{"formula": "RhCl3 adsorbed on Si-terminated MnP-structured RhSi(011) (b < a < c) precovered with 8.2 I nm⁻²", "case": "surface cell area 1.58 nm²", "xc": "rev-vdW-DF2", "remark": "this method missed its lab check on clean surfaces; the layer rearranges into a higher form than its reference, and a lower one may exist", "E_ads (negative if bound) [eV]": -2.78}
{"formula": "AlCl3 on Al-terminated Al3Ti(110) with a preadsorbed CH3CH(CH3)O density of 3.6 × 10¹⁴ cm⁻²", "case": "surface cell area 1.4 nm²", "xc": "optB88-vdW//rev-vdW-DF2", "remark": "the same calculation in rev-vdW-DF2 missed its lab check on clean surfaces; the layer rearranges into a higher form than its reference, and a lower one may exist; an adsorbed state may be short-lived", "E_ads (negative if bound) [eV]": -2.02, "change in adsorption energy relative to the clean surface (positive = weaker binding) [eV]": 0.03}
{"formula": "EtSH adsorbed on hydroxylated α-Al2O3(1-102), with 4.1 terminal OH and 4.1 bridging OH per nm²", "case": "not dissociated, surface concentration 0.82E14 cm-2", "xc": "ωB97M-V//r2SCAN+rVV10", "remark": "not checked against measurements; at best metastable, as a reacted form is lower in r2SCAN+rVV10", "adsorption energy E_ads (negative = exothermic) [eV]": -1.07}
{"formula": "N2* on hfac-precovered Ru(0001) (1.3 hfac/nm²)", "case": "1.59 nm² cell, hfac: hexafluoroacetylacetonate", "xc": "optB88-vdW//rev-vdW-DF2", "remark": "the same calculation in rev-vdW-DF2 missed its lab check on clean surfaces", "E_ads (negative if bound) [eV]": -0.80}
{"formula": "Rh(C2H4)2(acac)* on Rh(211) with 7.3 pre-adsorbed CO* per nm²", "case": "1.78 nm² cell, acac: acetylacetonate", "xc": "r2SCAN+rVV10//rev-vdW-DF2", "remark": "the same calculation in rev-vdW-DF2 missed its lab check on clean surfaces; the slab's lower magnetic state isn't used", "E_ads (negative if bound) [eV]": -2.11}
{"formula": "MoCl5 adsorbed on Mo(321) with an H precoverage of 10.8 nm⁻²", "case": "surface cell area 1.11 nm²", "xc": "RPBE//rev-vdW-DF2", "remark": "the same calculation in rev-vdW-DF2 missed its lab check on clean surfaces; it may split as it lands", "E_ads (negative if bound) [eV]": -2.93}
{"formula": "Al(C2H5)Cl2(ads) on NiAl(100) with Al termination", "xc": "r2SCAN+rVV10//rev-vdW-DF2", "remark": "the same calculation in rev-vdW-DF2 missed its lab check", "E_ads (negative if bound) [eV]": -2.79, "energy of formation from Al(s), CH4(g), HCl(g) and H2(g) [eV]": -3.45}
{"formula": "SiHCl3 adsorbed on (112)-oriented, Si-terminated tetragonal MoSi2 after predeposition of 16.9 Si atoms per nm²", "case": "surface cell area 1.24 nm²", "xc": "rev-vdW-DF2", "remark": "this method missed its lab check on clean surfaces; the surface itself rearranges; the layer rearranges into a lower form than its reference; the layer has a lower arrangement that the search missed", "E_ads (negative if bound) [eV]": -0.45, "change in adsorption energy relative to the clean surface (positive = weaker binding) [eV]": -0.05}
{"formula": "Al(iPr-amd)I2 on the Al-terminated Ni2Al3(10-11) surface", "case": "iPr-amd: N,N'-diisopropylacetamidinate", "xc": "r2SCAN+rVV10//rev-vdW-DF2", "remark": "the same calculation in rev-vdW-DF2 missed its lab check; some starts fell apart, so it may be short-lived", "E_ads (negative if bound) [eV]": -2.15, "formation energy E_f with respect to solid aluminum and gaseous CH4, NH3, HI and H2 [eV]": 1.83}
{"formula": "acetic acid adsorbed on GaN(0001), with H on three in four of the top Ga atoms", "case": "not dissociated, surface concentration 0.95E14 cm-2", "xc": "rev-vdW-DF2//r2SCAN+rVV10", "remark": "not checked against measurements; the slab has an unscreened polarization field; at best metastable, as a reacted form is lower in r2SCAN+rVV10", "adsorption energy E_ads (negative = exothermic) [eV]": -1.40}
{"formula": "SiH4 on I-covered, Si-terminated TiSi2(111) (C54 phase, I coverage 6.6 nm⁻²)", "case": "surface cell area 1.36 nm²", "xc": "rev-vdW-DF2", "remark": "this method missed its lab check on clean surfaces; the surface itself rearranges; an adsorbed state may be short-lived", "E_ads (negative if bound) [eV]": -0.20}
{"formula": "SiMe3(NMe2) adsorbed on Ge(111), with one H on each top Ge atom", "case": "not dissociated, surface concentration 0.80E14 cm-2", "xc": "HSE06-D3//r2SCAN+rVV10", "remark": "not checked against measurements", "adsorption energy E_ads (negative = exothermic) [eV]": -0.54}
{"formula": "HNEt2 adsorbed on bare monoclinic HfO2(-111)", "case": "not dissociated, surface concentration 0.76E14 cm-2", "xc": "HSE06-D3//r2SCAN+rVV10", "adsorption energy E_ads (negative = exothermic) [eV]": -1.69}
{"formula": "HBr adsorbed on bare 4H-SiC(11-20)", "case": "coverage 0.93 per nm², intact", "xc": "HSE06-D3//r2SCAN+rVV10", "remark": "the same calculation in r2SCAN+rVV10 missed its lab check; at best metastable, as a reacted form is lower in r2SCAN+rVV10", "adsorption energy E_ads (negative = exothermic) [eV]": -0.72}
{"formula": "Si(OEt)4 adsorbed on chlorinated rutile TiO2(110), with 2.6 terminal Cl and 2.6 bridging Cl per nm²", "case": "not dissociated, surface concentration 0.87E14 cm-2", "xc": "RPBE-D3//r2SCAN+rVV10", "remark": "not checked against measurements; depends on the slab's thickness", "adsorption energy E_ads (negative = exothermic) [eV]": -0.96}
{"formula": "NO coadsorbed with EtCp on Ir(111) (EtCp preadsorbed at 1.9 nm⁻²)", "case": "surface cell area 1.61 nm²", "xc": "r2SCAN+rVV10//rev-vdW-DF2", "remark": "the same calculation in rev-vdW-DF2 missed its lab check on clean surfaces; the layer rearranges into a lower form than its reference", "E_ads (negative if bound) [eV]": -2.35}
{"formula": "F2 on α-cristobalite SiO2(101) with 4.9 F/nm²", "case": "not dissociated, surface concentration 0.61E14 cm-2", "xc": "RPBE-D3//r2SCAN+rVV10", "remark": "not checked against measurements", "adsorption energy E_ads (negative = exothermic) [eV]": -0.07}
{"formula": "RuCl3 adsorbate on the Al/Ru-terminated RuAl(110) facet", "xc": "rev-vdW-DF2", "remark": "this method missed its lab check; some starts fell apart, so it may be short-lived", "E_ads (negative if bound) [eV]": -4.99, "reaction energy of formation from solid ruthenium, gaseous HCl and gaseous H2 [eV]": -2.27}
{"formula": "Co(acac)3 adsorbed on Si-terminated CoSi2(111) precovered with 2.0 acac per nm²", "case": "1.49 nm² cell, acac: acetylacetonate", "xc": "r2SCAN+rVV10//rev-vdW-DF2", "remark": "the same calculation in rev-vdW-DF2 missed its lab check on clean surfaces", "E_ads (negative if bound) [eV]": -1.00}
{"formula": "W(NtBu)2(NMe2)2 adsorbed on hydroxylated bixbyite In2O3(111), with 3.4 bridging OH per nm²", "case": "not dissociated, surface concentration 0.56E14 cm-2", "xc": "ωB97M-V//r2SCAN+rVV10", "remark": "not checked against measurements; a bond of the surface opens", "adsorption energy E_ads (negative = exothermic) [eV]": -2.09}
{"formula": "MoF5 adsorbed on Si-terminated Mo3Si(110) precovered with 14.8 H per nm²", "case": "surface cell area 1.35 nm²", "xc": "RPBE//rev-vdW-DF2", "remark": "the same calculation in rev-vdW-DF2 missed its lab check on clean surfaces; the layer rearranges into a higher form than its reference, and a lower one may exist; it may split as it lands", "E_ads (negative if bound) [eV]": -1.16}
{"formula": "Co(acac)3 adsorbed on Co/Si-terminated CoSi(100) precovered with 10.2 H per nm²", "case": "1.56 nm² cell, acac: acetylacetonate", "xc": "optB88-vdW//rev-vdW-DF2", "remark": "the same calculation in rev-vdW-DF2 missed its lab check on clean surfaces", "E_ads (negative if bound) [eV]": -0.92}
{"formula": "hexafluorobutadiene (C4F6) adsorbate on a pristine Al(111) surface", "case": "not dissociated, surface concentration 0.91E14 cm-2", "xc": "vdW-DF2", "remark": "the same calculation in r2SCAN+rVV10 missed its lab check; at best metastable, as a reacted form is lower in r2SCAN+rVV10", "adsorption energy E_ads (negative = exothermic) [eV]": -1.27}
{"formula": "NiCp(NO) adsorbed on Ni/Si-terminated NiSi(111) precovered with 2.6 Si per nm²", "case": "surface cell area 1.16 nm²", "xc": "rev-vdW-DF2", "remark": "this method missed its lab check on clean surfaces; an adsorbed state may be short-lived", "E_ads (negative if bound) [eV]": -1.89, "change in adsorption energy relative to the clean surface (positive = weaker binding) [eV]": 0.88}